stannite Cu2ZnSiTe4 in I-42m, molybdenum at the zinc position (Mo(Zn)), 1 in 4 by GGA-PBEsol (remark: doubtful: the moment doesn't fit the electron count, so bands are partly filled on this k-mesh) → net spin moment of the cell 1.852 μB, largest spin moment on one atom 1.057 μB
Mg3Y3Ir2Au, (10-10) film, about 13 Å thick (on the ordered crystal's own axes) by TASK → density of states within about 0.2 eV of the Fermi level 0.546 states/eV per atom
orthorhombic Mo2CoNiGe2 in Pmc2_1 by OFR2 → density of states within about 0.4 eV of the Fermi level 0.800 states/eV per atom
cubic ZrTiMoIr in F-43m by r²SCAN+rVV10 → density of states within about 0.4 eV of the Fermi level 0.719 states/eV per atom
tetragonal Hf3TaMn4(110) surface in P4/mmm, 10.9 Å film by LDA → density of states within about 0.2 eV of the Fermi level 1.172 states/eV per atom, spin polarisation near the Fermi level -34.85 %, largest spin moment on one atom 2.115 μB
cubic WMo(111) surface in Fd-3m, 10.9 Å film by r²SCAN → density of states within about 0.2 eV of the Fermi level 0.426 states/eV per atom
orthorhombic La3Pt4Ge2Si2 in Immm, neutral platinum vacancy (V(Pt)) (4-fold site), 33-atom cell by SOGGA11 → density of states within about 0.4 eV of the Fermi level 0.625 states/eV per atom
Zn4S3Se in Pmc21, B substituting for Zn (site 2 of 4), 1 in 16 by r²SCAN+D3(BJ) (remark: doubtful: the moment doesn't fit the electron count, so bands are partly filled on this k-mesh) → net spin moment of the cell 0.629 μB, largest spin moment on one atom 0.122 μB
PdIn6 in P4/mmm by r²SCAN+D3(BJ)-ATM+SOC → density of states within about 0.4 eV of the Fermi level 0.430 states/eV per atom
MnIn2S2Se2 in C2, neutral Mn-on-In antisite (site 1 of 2), 35-atom cell by LC-ωPBE (remark: doubtful) → calculated widest gap near the Fermi level 3.748 eV
Cd3Zn3S2TeSe3 in Pm by HSE (remark: doubtful: it includes the strain energy of another functional's geometry) → energy of mixing from Cd3Zn3S2Se4 and Cd3Zn3S2Te4 in the Pm structure -8.211 meV/atom
tetragonal BaPbCl4(101) surface in P4/mmm, 8.2 Å film by optB88-vdW → ionization energy 6.82 eV
ReOF2, bismuth at the rhenium position (Bi(Re)) in a sheet, 1 in 8 by optB88-vdW → ionization energy 7.03 eV
AlGaSe3 in Cc by GGA-PBEsol → hole mass (harmonic mean over directions) 0.452 m_e, energy of mixing from Ga2Se3 and Al2Se3 in the I41md structure 1.994 meV/atom
trigonal Ti3IrCo2 in P-3m1 by HSE → calculated band gap 0.00 eV
orthorhombic Mn2PAs in Pmn2_1, neutral arsenic vacancy (V(As)), 32-atom cell by BEEF-vdW → density of states within about 0.4 eV of the Fermi level 0.613 states/eV per atom, spin polarisation near the Fermi level -35.14 %, net spin moment of the cell 27.34 μB, largest spin moment on one atom 2.582 μB
orthorhombic Ag4Sc4CdIn3Al4 in Immm by PET-MAD-S 1.6 (machine-learned potential) → bulk modulus 76 GPa
HfSnO4 in Pmmm by GGA-PBEsol → lattice constant a 3.204 Å, lattice constant b 6.796 Å, lattice constant c 6.806 Å
orthorhombic Mn2VCo6Ge3 in Immm by GGA-PBEsol → bulk modulus 222 GPa
monoclinic Zr7TaC4N4 in Pm by HSEsol → density of states within about 0.4 eV of the Fermi level 0.235 states/eV per atom
InTeS2 in R-3m by r²SCAN → lattice constant a 3.814 Å, lattice constant c 24.35 Å, density 4.978 g/cm³, mean distance to the nearest neighbour 2.626 Å, shortest distance between two atoms 2.624 Å
tetragonal NiPtAl4 in P4/mmm by HSE → density of states within about 0.4 eV of the Fermi level 0.333 states/eV per atom
PNF2 in Cmc21, Sn substituting for P, 1 in 8 by r²SCAN+D3(BJ) → net spin moment of the cell 1 μB, largest spin moment on one atom 0.551 μB
monoclinic HgZn3S4 in Pm, arsenic at the sulfur position (As(S)) (site 3 of 4), 1 in 16 by MACE-MPA-0 (machine-learned potential) → substitution energy 1.73 eV